First-principles data

Task: estimate the r²SCAN result for the Cu-B pair (Cu_i–B_Si) in low quartz (SiO2) (net spin 1 μB at charge +1 and 0 μB at charge 0) (remark: such values missed their lab check).
Answer: Franck–Condon relaxation energy in charge state +1 after a vertical transition from charge state 0 1.04 eV, Huang–Rhys factor in charge state +1, starting from the geometry of charge state 0 38, effective vibrational quantum ħΩ at charge +1 along the generalized coordinate Q between charge states +1 and 0 20 meV, Franck–Condon relaxation energy in charge state 0 after a vertical transition from charge state +1 1.20 eV, Huang–Rhys factor in charge state 0, starting from the geometry of charge state +1 46 and effective vibrational quantum ħΩ at charge 0 along the generalized coordinate Q between charge states +1 and 0 20 meV

Task: estimate the r2SCAN+rVV10 result for the reaction H(g) + CH3* → CH4(g) (abstraction by a radical) at a surface Si atom at a step's edge on 4H-SiC(000-1) with bilayer-height steps and H termination away from the reaction site (a neighbouring Si bears H, 2.62 nm² cell).
Answer: transition-state interatomic distance of the H–C bond made in the reaction 1.51 Å, transition-state interatomic distance of the Si–C bond broken in the reaction 2.18 Å and lower bound on ν‡ (imaginary mode, absolute value) 1192 cm^-1

Task: estimate the r²SCAN result for an O atom (bonded to 1 In and 3 Zn; 3.65 Å from the defect) at interstitial H (charge +1; as a hydroxyl; nearest metals Zn at 2.5 Å, Ga at 2.5 Å, Zn at 2.5 Å, In at 2.7 Å and In at 2.7 Å) in amorphous InGaZnO_x (In/Ga/Zn molar ratio 2/1/2) (remark: not checked against measurements; a learned potential made the glass; includes a lasting rearrangement of the glass; without the cell's charged background, about 0.2 eV higher per unit of positive charge; with the core hole its sign may differ).
Answer: initial-state chemical shift of the O 1s binding energy from its mean in the defect-free film 0.18 eV and initial-state ΔBE(O 1s) vs. the same atom without the defect 0.13 eV

Q: What does r2SCAN+rVV10 give for the etch step Br2(g) → Br (on 1 O) + Br (on 1 Zr) (Br2 breaking its Br-Br bond) on bare (-111)-oriented monoclinic ZrO2 surface (1.33 nm² cell)?
A: The calculated band gap of the thin slab before the reaction step, including surface states is 4.16 eV, the calculated transition-state bandgap of the thin slab with surface states is 2.48 eV and the calculated energy gap Eg of the thin slab with its surface states after reaction, before product desorption is 2.34 eV.